Within r²SCAN+rVV10 on rev-vdW-DF2 geometries, an ordered monolayer of the thiol C8H18S (R-SH → RS* + ½ H2, R = octyl) on bare Cu(111) surface (remark: this kind of calculation missed its lab check; without the metal adatoms that real thiolates bind) is found to have a surface density that minimises the energy per adsorbed molecule (3.64, 4.55 and 5.21 compared) of 3.64 molecules/nm².
An ordered monolayer of the phosphonic acid C12H27O3P (R-PO(OH)2 → RPO3H* + H*, R = dodecyl, H* on a surface anion) on adsorbate-free monoclinic HfO2(-111) surface was studied in optB88-vdW on rev-vdW-DF2 geometries (remark: this kind of calculation missed its lab check; at one density or more, a proton has passed between the heads, so the equation gives their average form; at one density or more, protons moved, so the layer isn't quite the equation's product), where its grafting density that minimizes the energy per molecule (candidates 2.29 and 4.58) equals 2.29 molecules/nm².